Task: estimate the DFT (r2SCAN) result for Ba2Au3Zn4Ga (space group P-4m2).
Answer: Ga 4s electron count per atom (filled states) 1.7, occupied Ga 4s band center relative to the Fermi level -5.93 eV, Ga 4p electron count per atom (filled states) 3.1 and occupied Ga 4p band center relative to the Fermi level -2.42 eV

Task: estimate the DFT (r2SCAN) result for NaAgAs₂O₆ (space group No. 15).
Answer: Ag 4d electron count per atom (filled states) 9.9, centroid of the occupied Ag 4d PDOS (E_VBM = 0) -1.33 eV, As 4s electron count per atom (filled states) 0.5, centroid of the occupied As 4s PDOS (E_VBM = 0) -9.90 eV, As 4p electron count per atom (filled states) 1.2 and centroid of the occupied As 4p PDOS (E_VBM = 0) -6.03 eV

Task: estimate the DFT (r2SCAN) result for ScCu₅ (space group No. 191).
Answer: Sc 3d electron count per atom (filled states) 1.8, occupied Sc 3d band center relative to the Fermi level -2.35 eV, Cu 3d electron count per atom (filled states) 9.8 and occupied Cu 3d band center relative to the Fermi level -3.27 eV

Q: What does r²SCAN+rVV10 give for C₁₀H₁₀F₄N₃NbO (space group No. 9)?
A: The Nb 4d electron count per atom (filled states) is 2.3, the centroid of the occupied Nb 4d PDOS (E_VBM = 0) is -5.19 eV, the C 2p electron count per atom (filled states) is 2.7, the centroid of the occupied C 2p PDOS (E_VBM = 0) is -5.18 eV, the O 2p electron count per atom (filled states) is 4.8 and the centroid of the occupied O 2p PDOS (E_VBM = 0) is -2.97 eV.

Task: estimate the r²SCAN+U result for Ba₄NiFe₃O₁₂ (space group No. 166).
Answer: O 2p electron count per atom (filled states) 5.1 and occupied O 2p band center relative to the Fermi level -2.84 eV

Task: estimate the r²SCAN+rVV10 result for Pb2USe4 (space group Pbam).
Answer: Se 4p electron count per atom (filled states) 4.5 and centroid of the occupied Se 4p PDOS (E_VBM = 0) -2.62 eV

Q: What does r²SCAN+rVV10 give for C₁₄H₁₈N₂O₄S (space group No. 2)?
A: The N 2p electron count per atom (filled states) is 3.3, the centroid of the occupied N 2p PDOS (E_VBM = 0) is -5.33 eV, the S 3p electron count per atom (filled states) is 1.7 and the centroid of the occupied S 3p PDOS (E_VBM = 0) is -7.41 eV.

Task: estimate the DFT (r2SCAN) result for Mn₂Ga₂Sn (space group No. 12).
Answer: Mn 3d electron count per atom (filled states) 5.7, occupied Mn 3d band center relative to the Fermi level -2.84 eV, Ga 4s electron count per atom (filled states) 1.3, occupied Ga 4s band center relative to the Fermi level -6.40 eV, Ga 4p electron count per atom (filled states) 2.2 and occupied Ga 4p band center relative to the Fermi level -3.47 eV

Task: estimate the DFT (r2SCAN) result for BaRhIn (space group No. 198).
Answer: Ba 5p electron count per atom (filled states) 5.9, occupied Ba 5p band center relative to the Fermi level -13.79 eV, Rh 4d electron count per atom (filled states) 8.7, occupied Rh 4d band center relative to the Fermi level -1.81 eV, In 5s electron count per atom (filled states) 1.4 and occupied In 5s band center relative to the Fermi level -5.60 eV

Task: estimate the DFT (r2SCAN) result for Sc₄Ni₂InSi₄ (space group No. 12).
Answer: Sc 3d electron count per atom (filled states) 2.0, occupied Sc 3d band center relative to the Fermi level -2.10 eV, Ni 3d electron count per atom (filled states) 8.9, occupied Ni 3d band center relative to the Fermi level -2.39 eV, In 5s electron count per atom (filled states) 1.1 and occupied In 5s band center relative to the Fermi level -6.47 eV

Q: What does DFT (r2SCAN) give for Sr₂Mg₆Al₃ (space group No. 189)?
A: The Al 3p electron count per atom (filled states) is 3.5 and the occupied Al 3p band center relative to the Fermi level is -1.48 eV.

Task: estimate the r²SCAN+rVV10 result for Cs₂(SeH)I (space group No. 11).
Answer: I 5p electron count per atom (filled states) 5.7 and centroid of the occupied I 5p PDOS (E_VBM = 0) -1.41 eV

Task: estimate the DFT (r2SCAN) result for Ta12Cr (space group R-3m).
Answer: Ta 5d electron count per atom (filled states) 4.0, occupied Ta 5d band center relative to the Fermi level -1.84 eV, Cr 3d electron count per atom (filled states) 5.2 and occupied Cr 3d band center relative to the Fermi level -1.50 eV

Q: What does DFT (r2SCAN) give for ZrNiZn (space group No. 189)?
A: The Zr 4d electron count per atom (filled states) is 3.4, the occupied Zr 4d band center relative to the Fermi level is -2.22 eV, the Ni 3d electron count per atom (filled states) is 8.9, the occupied Ni 3d band center relative to the Fermi level is -2.20 eV, the Zn 3d electron count per atom (filled states) is 9.9 and the occupied Zn 3d band center relative to the Fermi level is -7.22 eV.

Task: estimate the DFT (r2SCAN) result for Sr₄AlSi₃ (space group No. 25).
Answer: Al 3p electron count per atom (filled states) 2.8, occupied Al 3p band center relative to the Fermi level -1.70 eV, Si 3p electron count per atom (filled states) 3.6 and occupied Si 3p band center relative to the Fermi level -2.22 eV

Task: estimate the r²SCAN+rVV10 result for Cs₂LiAlP₂ (space group No. 72).
Answer: Cs 5p electron count per atom (filled states) 5.9, centroid of the occupied Cs 5p PDOS (E_VBM = 0) -9.49 eV, Al 3p electron count per atom (filled states) 1.9, P 3p electron count per atom (filled states) 4.5 and centroid of the occupied P 3p PDOS (E_VBM = 0) -1.49 eV